With r2SCAN, we obtain for Ag2BaSiSeS3 [P1, no. 1] (remark: signs depend on the cell's orientation) a Pockels coefficient (r12) of 0.50 pm/V, a Pockels coefficient (r41) of -0.39 pm/V, a Pockels coefficient (r33) of -0.39 pm/V, a Pockels coefficient (r42) of 0.36 pm/V, a Pockels coefficient (r63) of 0.23 pm/V and a Pockels coefficient (r61) of 0.06 pm/V.
Calculations on C12H2AgBr2N4 [P-1] with r2SCAN+SOC (remark: The undoped crystal's own electrons and holes change the coefficient by 10 μV/K or more up to 10¹⁸ per cm³ at 300 K, up to 10²⁰ at 600 K and up to 10²⁰ at 900 K, and the second set's often at heavier doping and lower temperature too. Those values hang on the gap, and on giving electrons and holes the same relaxation time. r2SCAN usually makes a gap too narrow. HSE06 gives these bands a gap of 0.55 eV) yield a undoped Seebeck coefficient (300 K) of 16 μV/K, a undoped Seebeck coefficient (600 K) of 58 μV/K and a undoped Seebeck coefficient (900 K) of 63 μV/K.